Computed values

HfN/3C-SiC(110) by DFT-r2SCAN → interface energy 1.67 J/m²